DFT results

tetragonal ZrAu₄ (space group I4/m), lattice parameters set to TiAu₄ values by PBEsol+SOC => DOS within ~0.2 eV of EF 0.382 states/eV per atom
hexagonal Mo₂Al (space group P6₃/mmc) by SevenNet-l3i5 (machine-learned potential) => lowest zone-center optical phonon frequency (negative if imaginary) -152.3 cm^-1
tetragonal SnGe₅ (space group P4̄m2) by r2SCAN => lowest zone-center optical phonon frequency (negative if imaginary) 47.26 cm^-1, lattice thermal conductivity at room temperature, averaged over x, y and z 24.50 W m-1 K-1, lattice thermal conductivity perpendicular to the c axis at room temperature 27.74 W m-1 K-1, κL along the c axis at room temperature 18.03 W m-1 K-1, orientation-averaged phonon thermal conductivity at room temperature for isotopically pure material 26.85 W m-1 K-1
AlSb, biaxially strained by -3.6% in the (001) plane by DD-RSH-CAM => computed E_gap 1.36 eV [lab value: unstrained AlSb (sphalerite, F-43m): band gap 1.6 eV (298 K)]